First-principles data

the reaction O2* → 2 O* on Ir(111) precovered with 1.2 (Cp) per nm² (1.61 nm² cell) was studied in harmonic transition-state theory on r2SCAN+rVV10//rev-vdW-DF2 (remark: the same calculation in rev-vdW-DF2 missed its lab check on clean surfaces' barriers; any barrier to entering the layer is left out), where its decadic logarithm of the reactive sticking coefficient at 300 °C in the absence of blocking by the layer equals 0.0.

the reaction CH3CH2I* → C2H5* + I* on Ru(0001) precovered with 1.3 dmpd per nm² (1.59 nm² cell, dmpd: 2,4-dimethylpentadienyl) was studied in harmonic transition-state theory on RPBE//rev-vdW-DF2 (remark: any barrier to entering the layer is left out; further bonds break past the saddle), where its decadic logarithm of the reactive sticking coefficient at 300 °C in the absence of blocking by the layer equals -2.8.

the reaction Rh(EtCp)(chd)* → Rh(cyclo[C(CHCH3)CHCHCHCH])(chd)* + H* on Rh(111) precovered with 5.7 NH per nm² (1.57 nm² cell, chd: 1,3-cyclohexadiene) was studied in harmonic transition-state theory on optB88-vdW//rev-vdW-DF2 (remark: the same calculation in rev-vdW-DF2 missed its lab check on clean surfaces' barriers; the barrier may be too high, as the path starts above the reactants' lowest state; any barrier to entering the layer is left out; may be too fast, as any rise to the separated fragments isn't counted), where its decadic logarithm of the reactive sticking coefficient at 300 °C in the absence of blocking by the layer equals -6.1.

Within harmonic transition-state theory on optB88-vdW//rev-vdW-DF2, Mo(CH2CHCHCH2)3* → Mo(CH2CHCHCH2)2* + CH2CHCHCH2* on Mo(110) precovered with 11.4 O atoms/nm² (cell cross-section 1.75 nm^2) (remark: the same calculation in rev-vdW-DF2 missed its lab check on clean surfaces' barriers; the layer has a lower arrangement that the search missed; the barrier may be far too high, as the path may not begin at the reactant's lowest pose; the layer rearranges into a higher form than its reference, and a lower one may exist; any barrier to entering the layer is left out; only an estimate, as no saddle converged; may be too fast, as any rise to the separated fragments isn't counted) is found to have a decadic logarithm of the reactive sticking coefficient at 300 °C in the absence of blocking by the layer of -3.7.